First-principles data

At the DFT-r2SCAN level, a Ga atom (neighbours O at 1.86, 1.97, 2.04 and 2.09 Å; H at 1.60 Å; nearest metal Zn at 2.91 Å; 1.6 Å from the defect) at an O vacancy holding two H (charge 0; as two H on metals; the missing O was bonded to 2 Ga and 2 Zn; nearest metals Zn at 1.7 Å, Ga at 2.0 Å, Ga at 2.2 Å, Zn at 2.4 Å and Zn at 3.5 Å) in amorphous ternary oxide containing gallium and zinc in a mole ratio of 2 to 1 (remark: not checked against measurements; a learned potential made the glass; with the core hole its sign may differ) shows a ΔEB(Ga 1s, initial state) with respect to the pristine-film Ga average of 0.20 eV and an initial-state Ga 1s core-level binding energy shift relative to the same atom in the defect-free structure of 0.07 eV.